First-principles data

We ran r²SCAN+U on CuOTl (space group I-4m2, no. 119) and found that its mass density is 8.23 g cm⁻³ and its signed distance to the hull of all other phases (positive above) is 8 meV per atom.